{"formula": "beta-Ga2O3", "sg": "No. 12", "case": "complex formed by a Be dopant on a Ga site and a S dopant on an O site, charge +3, on the O site with 4 Ga at 1.87 to 2.07 Å and the Ga site with 6 O at 1.94 to 2.07 Å, atom: S with 2 O at 1.58 to 1.59 Å, 1 Be at 2.12 Å and 1 Ga at 2.48 Å, part of the defect", "xc": "PBEsol ΔSCF on r2SCAN geometries", "remark": "such values missed their lab check, which had only other elements", "S 2p binding energy minus that of sulfur substituting for oxygen in charge state 0 [eV]": 5.31}
{"formula": "c-Si", "case": "complex formed by a S substitutional and the Ni interstitial, charge 0, atom: S with 1 Ni at 2.17 Å and 3 Si at 2.22 to 2.37 Å, part of the defect", "xc": "HSE06 ΔSCF on r2SCAN geometries", "remark": "such values missed their lab check, which had only other elements; one k-point can split like atoms by about 0.3 eV; less sure, as charge may have moved towards the hole", "S 2p binding energy minus that of sulfur substituting for silicon in charge state 0 [eV]": -0.12}
{"formula": "2H-MoS2", "sg": "No. 194", "case": "Re dopant on a Mo site, 2H polytype, at the measured lattice, charge +1, atom: S with 1 Re at 2.38 Å and 2 Mo at 2.40 Å, 2.4 Å from the defect", "xc": "r2SCAN ΔSCF", "remark": "such values missed their lab check, which had only other elements", "S 2p binding energy shift with respect to the pristine bulk [eV]": 0.70, "S 2p BE shift due to initial-state effects, relative to the perfect lattice [eV]": 0.70, "final-state term of the S 2p CLS (referenced to the defect-free bulk) [eV]": 0.00}
{"formula": "wurtzite GaN", "sg": "P63mc", "case": "Mg on Ga's site next to S on N's site, charge 0, atom: S with 3 Ga at 2.23 to 2.24 Å and 1 Mg at 2.36 Å, part of the defect", "xc": "r2SCAN ΔSCF", "remark": "such values missed their lab check, which had only other elements", "S 2p binding energy minus that of sulfur substituting for nitrogen in charge state +1 [eV]": -0.73, "initial-state contribution to the S 2p core-level shift relative to substitutional S on the N site in charge state +1 [eV]": -0.82, "S 2p XPS shift due to final-state effects (referenced to sulfur substituting for nitrogen in the +1 charge state) [eV]": 0.09}
{"formula": "monolayer WS2 capped with amorphous HfO2", "case": "S atom (bonded to 3 W at 2.37 to 2.38 Å; 3.2 Å from the defect's centre; 1.4 Å into the monolayer WS2 from the other interface) at an S vacancy (charge -1; spin moment 1 μB; 1.5 Å into the monolayer WS2 from the interface) in a stack", "xc": "r2SCAN ΔSCF on HSE06+D3(BJ) geometries", "remark": "atoms' shifts narrowly missed their lab check; one small model of the interface; the mean of any spin-split line", "S 2p binding energy shift with respect to the same atom without the defect [eV]": -0.52}
{"formula": "monolayer MoS2 capped with amorphous HfO2", "case": "S atom (bonded to 3 Mo at 2.35 to 2.37 Å; 3.1 Å from the defect's centre; 1.5 Å into the monolayer MoS2 from the other interface) at an S vacancy (charge -1; spin moment 1 μB; 1.5 Å into the monolayer MoS2 from the interface) in a stack", "xc": "r2SCAN ΔSCF on HSE06+D3(BJ) geometries", "remark": "atoms' shifts narrowly missed their lab check; one small model of the interface; the mean of any spin-split line", "S 2p binding energy shift with respect to the same atom without the defect [eV]": -0.47}
{"formula": "zinc-blende ZnS", "sg": "F-43m", "case": "Na on Zn's site next to interstitial H, charge 0, atom: S with 1 H at 1.35 Å and 3 Zn at 2.40 Å, 1.4 Å from the defect", "xc": "HSE06 ΔSCF on r2SCAN geometries", "remark": "such values missed their lab check, which had only other elements", "S 2p binding energy shift with respect to the pristine bulk [eV]": 1.30}
{"formula": "monoclinic HfO2", "sg": "P21/c", "case": "S on O's site next to Zr on Hf's site, charge +2, on the O site with 3 Hf at 2.04 to 2.14 Å, atom: S with 1 O at 1.71 Å, 1 Zr at 2.50 Å and 4 Hf at 2.51 to 3.34 Å, part of the defect", "xc": "HSE06 ΔSCF on r2SCAN geometries", "remark": "such values missed their lab check, which had only other elements", "S 2p binding energy minus that of sulfur substituting for oxygen in charge state 0 [eV]": 3.28}
{"formula": "4H-SiC", "sg": "No. 186", "case": "complex formed by a S dopant on a C site and a Si vacancy, 4H polytype, charge -2, on the Si site with 4 C at 1.88 to 1.89 Å and the C site with 4 Si at 1.88 to 1.90 Å, atom: S with 3 Si at 2.17 to 2.19 Å, part of the defect", "xc": "r2SCAN ΔSCF", "remark": "such values missed their lab check, which had only other elements", "S 2p binding energy minus that of sulfur substituting for carbon in charge state +2 [eV]": -2.56, "initial-state contribution to the S 2p core-level shift relative to substitutional S on the C site in charge state +2 [eV]": -2.54, "S 2p XPS shift due to final-state effects (referenced to sulfur substituting for carbon in the +2 charge state) [eV]": -0.02}
{"formula": "ZB InP", "case": "complex formed by a C dopant on a P site and a S dopant on a P site, charge 0, atom: S with 4 In at 2.63 to 2.75 Å, part of the defect", "xc": "PBEsol ΔSCF on r2SCAN geometries", "remark": "such values missed their lab check, which had only other elements; one k-point can split like atoms by about 0.3 eV", "S 2p binding energy minus that of sulfur substituting for phosphorus in charge state +1 [eV]": -0.31}